Simulation summary

According to PBE, the (11-20) surface plane of Al₅P₃N₂ (space group R3m, no. 160) (7.2 Å slab) has an ionization potential of 5.45 eV.